Task: estimate the RPBE//r²SCAN+rVV10 result for the etch step (*O)SiF3 + HF(g) + HF(g) → *OH + HF(g) + SiF4(g) (HF breaking the last Si-O back bond, with a second HF as the proton's relay; once the site has reacted with 2 HF) on amorphous SiO2 surface with an OH density of 4.1 nm⁻² (four-coordinate silicon site, initial bond distances 1.56, 1.57 and 1.57 Å to fluorine and 1.60 Å to oxygen, 1.45 nm² cell) (remark: not checked against measurements; a better way to the gas may need less; one patch of a glass that a learned potential made; one site of one small amorphous model; the surface is metastable, as it has a lower form).
Answer: total desorption energy of both gaseous products 0.14 eV

Task: estimate the ωB97M-V//r²SCAN+rVV10 result for the etch step *Hf + *OH + HF(g) + HF(g) → *Hf-F + HF(g) + H2O(g) (HF turning OH into H2O, with a second HF as the proton's relay) on hydroxylated monoclinic HfO2(-111), with 2.3 terminal OH, 2.3 bridging OH and 2.3 H2O per nm² (1.31 nm² cell) (remark: not checked against measurements; a better way to the gas may need less; the product is barely a minimum).
Answer: total desorption energy of both gaseous products 2.05 eV